Simulation summary

- Mg2STe [P3m1], (11-20) surface, 10.7 Å film: DFT-PBEsol mean NN distance 2.529 angstrom, separation of the film's two opposite outermost atomic planes 9.671 angstrom, shortest nearest-neighbor distance 2.338 angstrom
- TiCo4Al [F-43m], neutral Al vacancy (V_Al), 24-atom cell, from the pure elements: DFT (r2SCAN) (remark: doubtful: the cells may be in different spin or electronic states, so their differences needn't come from the stated change) ΔEf 0.32 eV
- CoPd2Ni3 [Amm2], (010) surface, 5.6 Å film: EAM (force field) surface energy 1.71 J/m^2
- Sb8Se6TeS5, sheet: DFT-PBE valence band maximum below the vacuum level 5.24 eV
- ordered TiS1.5Se0.5 [P3m1]: DFT (r2SCAN) DOS within ~0.4 eV of EF 0.165 states/eV per atom
- CrAu3 [Pm-3m], (111) surface, 9.3 Å film: DFT (r2SCAN) (remark: doubtful: it includes the strain energy of another functional's geometry) surface energy 0.96 J/m^2
- Nb2CN(100) [Imm2], 7.5 Å film: SevenNet-0 (machine-learned potential) surface energy 1.98 J/m^2
- K2NiF4-type Sr2VO4(001), 19.2 Å film: DFT-PBE magnetization M 0.12 μ_B/atom
- GaAlSb2 [R3m]: HSE06@PBE calculated minimum vertical band gap 0.628 eV
- ordered AgIn0.5Ga0.5O2 [P2/m], neutral In-on-Ga antisite defect (In_Ga), 32-atom cell: PBE0@PBE (remark: doubtful) calculated max. energy gap near EF 2.334 eV, calculated highest occupied to lowest unoccupied eigenvalue gap 2.334 eV
- ordered Sn0.5Ge0.5S [Pmc2_1]: DFT (LDA) volume per atom 21.3 Å³/atom
- Y2ScTl9 [P-3m1]: MACE-MPA-0 (machine-learned potential) B0 49 GPa